First-principles data

Q: What does transition-state theory on rev-vdW-DF2//r2SCAN+rVV10 give for the reaction [C4H7O]* + Ru(PhEt)(Et-chd) → [C4H7O]Ru(PhEt)* + Et-chd (Ru(PhEt)(Et-chd) = (1-ethyl-1,4-cyclohexadiene)(ethylbenzene)ruthenium) at a full inhibitor layer of butanal (bound by butanal → C4H7O* + ½ H2; 5.6 per nm²), less one molecule per cell, on TiN(100) (clean surface) (1.78 nm² supercell, gas pressure 10 Pa) (remark: not checked against measurements; from a constrained structure, not a true saddle; the separated products may be too high; the true top may be higher; with estimated vibrations)?
A: The log10 of net reaction events per site per second at 150 °C, disregarding competing reactions is -31.5, the log10 of net reaction events per site per second at 250 °C, disregarding competing reactions is -25.8 and the log10 of net reaction events per site per second at 350 °C, disregarding competing reactions is -21.8.

Q: What does transition-state theory on HSE06-D3(BJ)//r2SCAN+rVV10 give for the reaction Ru(dmpd)* + H2 → RuH(dmpd)* + H* (with that H on an atom that held the fragment) on amorphous SiO2 with 4.1 OH per nm², carrying the product of O-H* + Ru(dmpd)2 → O-Ru(dmpd)* + Hdmpd (1.45 nm² supercell, gas pressure 10 Pa) (remark: not checked against measurements; one patch of a glass that a learned potential made; the precursor's own reaction is doubtful; the product can fall back, so it assumes a further step that takes 1 s; the slab has a lower form)?
A: The log10 of net reaction events per site per second at 150 °C, disregarding competing reactions is -10.8, the log10 of net reaction events per site per second at 250 °C, disregarding competing reactions is -10.8, the log10 of net reaction events per site per second at 350 °C, disregarding competing reactions is -10.7 and the log10 of net reaction events per site per second at 450 °C, disregarding competing reactions is -10.7.

Task: estimate the HISS result for O vacancy near the amorphous HfO2/amorphous InGaZn4O7 interface (1.8 Å into the amorphous HfO2 from interface 1, total charge +2, reaction: H in the O vacancy + H on a nearby anion → the vacancy + H2) (remark: one path at one site in one model; may include a change elsewhere in the stack; not checked against measurements).
Answer: energy of the transition state relative to the final state 0.91 eV

Q: What does CCSD(T)//ωB97X-D3(BJ) give for the gas-phase dissociation Ta(O)Me3 → TaMe3 + O (remark: not checked against measurements; a ground state's spin is unsure)?
A: The BDE(0 K) is 8.72 eV.

Task: estimate the r2SCAN+rVV10 result for the reaction GeH4(g) → GeH3* + H* (dissociative adsorption) at the two atoms of one dimer (bare Ge and bare Ge) on otherwise chlorine-terminated Ge(001) 2x1 surface (in-plane supercell area 2.56 nm²) (remark: this method missed its lab check on barriers; other bonds change too; the product isn't quite the equation's).
Answer: ΔE‡_rev 0.56 eV

Q: What does r2SCAN + Boltzmann transport with a constant relaxation time give for antiperovskite Y3TlC (at the r2SCAN equilibrium geometry) (remark: this method missed its lab check on Hall coefficients for a constant mean free path; its Fermi surface is small, so slight doping could change this greatly)?
A: The low-field Hall coefficient R_0 at T = 295 K is -327 ×10⁻¹⁰ m³/C.

Q: What does r2SCAN+rVV10 give for single Cd atom on freestanding 1H-WS2 monolayer with an S divacancy formed by removing the top and bottom S atoms of one column (at the transition state for crossing the sheet)?
A: The d_⊥ from the sheet mid-plane is 0.00 Å, the net atomic charge of Cd from Bader analysis is -0.04 e, the m_Hirshfeld(Cd) is 0.00 μ_B, the total magnetic moment is 0 μ_B, the nearest-neighbour Cd–W distance is 2.51 Å and the deformation energy, E_def, of the 2D sheet is 6.08 eV.

Task: estimate the r2SCAN-D4//ωB97X-D3(BJ) result for the gas-phase dissociative ionization e⁻ + GeMe2(OMe) → GeMe(OMe) + CH3⁺ + 2 e⁻ (remark: not checked against measurements).
Answer: thermochemical threshold at 0 K 11.66 eV

Task: estimate the r2SCAN+rVV10//rev-vdW-DF2 result for SiBr4 adsorbed on Si-terminated ZrSi2(021) (axes c < a < b) (remark: the same calculation in rev-vdW-DF2 missed its lab check).
Answer: adsorption energy, with more negative values meaning stronger binding -0.50 eV and formation energy referenced to gas-phase HBr, SiH4 and H2 -3.63 eV

Task: estimate the PBE0-D3(BJ) result for the gas-phase reaction SnF3Cl → SnF3 + Cl.
Answer: enthalpy of bond dissociation at 298 K 343.7 kJ mol⁻¹ and reaction entropy at a temperature of 298 K and a pressure of 1 bar 135 J/(mol K)

Q: What does HSE06 on r2SCAN geometries give for an In atom (bonded to 6 O; to 5 O without the defect; 1.99 Å from the defect) at an O vacancy (charge +2; the missing O was bonded to 2 In and 1 Zn; nearest metals In at 2.0 Å, In at 2.1 Å, Zn at 2.3 Å, Ga at 3.1 Å and Zn at 3.2 Å) in low-density amorphous InGaZnO4 (5.24 g/cm³) (remark: such values missed their lab check, which had only other elements; a learned potential made the glass; includes a lasting rearrangement of the glass)?
A: The indium-115 quadrupolar coupling C_Q is 360 MHz.

Q: What does HSE06 give for Pd on a lattice site in cubic diamond (C)?
A: The highest thermodynamically stable charge state is 2 e.

Q: What does PBE0-D3(BJ) give for the gas-phase reaction HfCl3(NiPr2) → HfHCl3 + iPrN=CMe2 (remark: not checked against measurements; the saddle lies below the separated products)?
A: The one-step enthalpic barrier at 298 K is 169.7 kJ mol⁻¹ and the single-step entropy of activation, ΔS‡, at 298 K and 1 bar is -4 J/(mol K).

Q: What does HSE06-D3(BJ)//r2SCAN+rVV10 give for the etch reaction ZrF4(s) + H(Me2amd)(g) → ZrF3(Me2amd)(g) + HF(g) (Me2amd = N,N'-dimethylacetamidinate) of bulk solid ZrF4 (C2/c) (remark: only r2SCAN+rVV10 has a lab check's verdict)?
A: The ΔE_rxn per atom removed (overall reaction) is 2.52 eV.

Task: estimate the rev-vdW-DF2 result for SiCl3* -> SiCl2* + Cl* on RhSi(011) with the MnP structure, Si-terminated, in the b < a < c setting (remark: this method missed its lab check; no saddle, as the path falls straight to the products; the top lies below the separated reactants or products).
Answer: E_a along the proposed path (from the adsorbed reactant) -0.07 eV

Q: What does optB88-vdW//rev-vdW-DF2 give for the reaction Al(CH3CH(CH2)CH3)(CH3CH(CH3)O)* → Al(CH3CH(CH2)CH3)* + CH3CH(CH3)O* on Al-terminated γ-TiAl(110) (remark: the same calculation in rev-vdW-DF2 missed its lab check)?
A: The activation barrier relative to the adsorbed reactant is 0.60 eV.

Q: What does DD-r2SCAN give for a defect pair of In at the Hf position and an O vacancy in monoclinic HfO2 (at the O site with 3 Hf neighbors (average distance 2.08 Å), spin moment 1 μB in the 0 charge state and 0 μB in the -1 charge state) (remark: one charge is never the lowest (negative U))?
A: The mass-weighted displacement ΔQ between charge states 0 and -1 is 6.94 amu^½ Å and the maximum atomic displacement between charge states 0 and -1 is 0.62 Å.

Q: What does r2SCAN give for Al at the Ta position in tetragonal Ta4N5 (I4/m) (remark: not checked against measurements)?
A: The Al impurity formation energy, referenced to bulk Al and bulk Ta is 0.25 eV.

Task: estimate the optB88-vdW//r2SCAN+rVV10 result for the reaction HCOOH → O2CH* + H* (by O-H scission) on amorphous Al2O3 film surface with an areal OH density of 7.2/nm² (in-plane cell area 1.11 nm²) (remark: r2SCAN+rVV10 missed its lab check on barriers; includes a surface proton's move; one patch of a glass that a learned potential made; the slab has a lower form).
Answer: ΔE‡ (from the adsorbed state) 0.21 eV

Q: What does r2SCAN give for the 11 O atoms (those within 4 Å of the defect) at an O vacancy holding one H (charge +1; as H on metal; the missing O was bonded to 2 In and 1 Zn; nearest metals Zn at 1.8 Å, In at 2.1 Å, Zn at 2.7 Å, In at 2.7 Å and Zn at 2.9 Å) in indium zinc oxide (amorphous, 1 In per 3 Zn) (remark: not checked against measurements; a learned potential made the glass; includes a lasting rearrangement of the glass; without the cell's charged background, about 0.2 eV higher per unit of positive charge)?
A: The site-averaged initial-state O 1s CLBE shift relative to the same sites without the defect is 0.06 eV.

Q: What does ωB97M-V//ωB97X-D3(BJ) give for the gas-phase reaction e + GeH3(NH2) → GeH2(NH2) + H⁺ + 2e (remark: not checked against measurements)?
A: The thermochemical threshold at 0 K is 16.85 eV.

Q: What does rev-vdW-DF2 give for the Langmuir–Hinshelwood step N(CH3)2* + HCOOH* → HN(CH3)2* + HCOO* on Mo(321)?
A: The length of the breaking O-H bond in the transition state is 1.18 Å, the length of the forming N-H bond in the transition state is 1.45 Å, the absolute value of the transition-state imaginary frequency, frozen slab is 979 1/cm, the Q_ads^TS (Bader, net) is -1.55 e and the ΔZPE‡ (forward) is -0.15 eV.

Q: What does r2SCAN give for an O vacancy near the interface of amorphous Al2O3 on amorphous SiO2 (0.6 Å into the amorphous Al2O3 from interface 1) (remark: one site in one model; a metastable level in HSE06; the same calculation in HSE06 missed its lab check)?
A: The ε(+1/0) − E_VBM, a-Al2O3 is 1.26 eV.

Q: What does r2SCAN give for F_i diffusion in MgO (path: the lowest for long-range travel, charge +1) (remark: a rival form or path lies close; not checked against measurements)?
A: The migration barrier at a hydrostatic volumetric strain of -1.5% is 2.268 eV, the migration barrier at a hydrostatic volumetric strain of +1.5% is 2.251 eV, the diffusion barrier with -2% equibiaxial strain applied in the (001) plane (most favourable orientation) is 2.143 eV, the diffusion barrier with +2% equibiaxial strain applied in the (001) plane (most favourable orientation) is 2.056 eV, the activation energy for migration in the most favorable orientation, uniaxially stressed along [110] to -1% strain is 2.275 eV and the activation energy for migration in the most favorable orientation, uniaxially stressed along [110] to +1% strain is 2.192 eV.

Task: estimate the PBEsol + Landauer transport result for the bcc Mo(110) / about 7 Å of melt-quenched MoO2 / fcc Rh(111) junction (the lowest in energy of 3 small samples, listed from the bottom up, matched at 14:15 surface cells, strained by up to 1.7%, each crystal's close-packed rows turned from the last one's by 11°) (remark: the same calculation in r2SCAN missed its lab check on sharp joins of pure metals; a learned potential made the glass; its magnetic state is unsure).
Answer: spin-up RA product 12.1 fΩ m² and spin-down RA product 18.3 fΩ m²

Task: estimate the RPBE on rescaled rev-vdW-DF2 geometries result for C in place of one Al atom 1.1 Å below the Al-terminated Al3Ti(110) surface (C relaxes off the site) (remark: the same calculation in rev-vdW-DF2 missed its lab check on pure metals).
Answer: substitution energy of C for Al (C referenced to gas-phase CH4 minus 2 H2, Al to solid Al) 3.70 eV and segregation energy relative to the equivalent site 4.0 Å below the surface (negative if this site is favored) 0.19 eV

Task: estimate the DD-RSH-CAM result for Na at the Al position in cubic In3AlAs4 (P-43m) (atomically ordered alloy) (remark: a further charge may be stable).
Answer: highest thermodynamically stable charge state 0.00 e and lowest charge state that is stable -2 e

Q: What does transition-state theory on r2SCAN+rVV10 give for the reaction Mo(CO)6 → Mo(CO)5* + CO at a full inhibitor layer of benzotriazole (bound by benzotriazole + NH2* → C6H4N3* + NH3; 3.4 per nm²), less one molecule per cell, on non-crystalline Si3N4 with 4.3 surface NH2 and 4.3 surface NH per square nanometer (1.16 nm² supercell, gas pressure 10 Pa) (remark: not checked against measurements; its edge-sharing tetrahedra may be unusually reactive; one patch of a glass that a learned potential made; the slab has a lower form; with estimated vibrations)?
A: The base-10 logarithm of the Arrhenius A factor for reaction from the adsorbed precursor state in s⁻¹ at 250 °C is 11.6 and the log10 k_fwd (k_fwd in s⁻¹, adsorbed reactant) at 250 °C is -3.6.

Q: What does r2SCAN+rVV10 on rescaled rev-vdW-DF2 geometries give for the Si/Ti-terminated (131) surface of C54-structured TiSi2 containing one P-on-Si point defect at a depth of 0.5 Å (c > b > a cell setting) (remark: the same calculation in rev-vdW-DF2 missed its lab check on pure metals)?
A: The E_subst for P replacing Si, with μ(P) = E(PH3, gas) − (3/2)E(H2, gas) and μ(Si) = E(solid Si) per atom is -0.78 eV and the segregation energy relative to the equivalent site 4.6 Å below the surface (negative if this site is favored) is -0.13 eV.

Task: estimate the CCSD(T)//ωB97X-D3(BJ) result for the gas-phase dissociative ionization e⁻ + SiI(OMe)2 → Si(OMe)2⁺ + I + 2 e⁻ (remark: not checked against measurements).
Answer: thermochemical threshold at 0 K 9.80 eV

Q: What does r2SCAN+rVV10 give for an unsupported 8-cation-layer Hf0.5Zr0.5O2 (-101) slab cleaved from the monoclinic P21/c phase (alternating Hf/Zr layers, coverage of 2 H2O per 35 Å² surface cell on each side) (remark: this method missed its lab check)?
A: The surface energy per unit area (mean of both faces, relative to the crystal and free H2O at 0 K) is 0.23 J m-2 and the ΔE per adsorbed H2O with respect to the clean film (negative when adsorption is favored) is -1.637 eV.

Q: What does LDA give for wurtzite GaN ((0001) film at +2% biaxial strain) (remark: not checked against measurements)?
A: The open-circuit LA velocity along c, v_L^D is 7.87 km s⁻¹.